Q: What does DD-RSH-CAM give for Cd on Al's site in GaAl3P4 (P-43m) (an ordered alloy) (remark: this method missed its lab check)?
A: The maximum stable charge state, q_max is 0.00 e and the lowest thermodynamically stable charge state is -1 e.

Q: What does r2SCAN+rVV10 with HSE06 band edges give for the point defect Bi_{Se} in cristobalite-like germanium diselenide (I-42d) (remark: this method missed its lab check)?
A: The maximum stable charge state, q_max is 1 e and the lowest thermodynamically stable charge state is -1 e.

Q: What does r2SCAN+rVV10 with HSE06 band edges give for the point defect Ar_{i} in ordered InAs0.25P0.75 (P-43m) (chemically ordered alloy) (remark: the carriers may be the host's own; a lower state may be missing; a charge may not be stable)?
A: The maximum stable charge state, q_max is 2 e and the lowest thermodynamically stable charge state is 0.00 e.

Task: estimate the HSE result for the point defect K_{i} in Aurivillius-phase SBT (Cmc2_1) (remark: a lower state may be missing; this method missed its lab check).
Answer: maximum stable charge state, q_max 1 e and lowest thermodynamically stable charge state 0.00 e

Q: What does r2SCAN+rVV10 with HSE06 band edges give for Ca on Mo's site in 3R-MoS2 (R3m) (remark: a further charge may be stable)?
A: The maximum stable charge state, q_max is 0.00 e and the lowest thermodynamically stable charge state is -2 e.

Task: estimate the HSE result for the point defect Au_{i} in ordered Hf0.5Zr0.5O2 (P-1) (chemically ordered alloy) (remark: a further charge may be stable; a lower state may be missing; the carriers may be the host's own; this method missed its lab check).
Answer: maximum stable charge state, q_max 3 e

Q: What does DD-RSH-CAM give for the point defect Co_{B} in Al7BN8 (Cm) (chemically ordered alloy) (remark: a charge may not be stable; this method missed its lab check)?
A: The maximum stable charge state, q_max is 2 e.

Q: What does r2SCAN with HSE06 band edges give for the point defect Re_{In} in ordered In0.25Al0.75As (P-43m) (chemically ordered alloy) (remark: a further charge may be stable)?
A: The maximum stable charge state, q_max is 2 e and the lowest thermodynamically stable charge state is -1 e.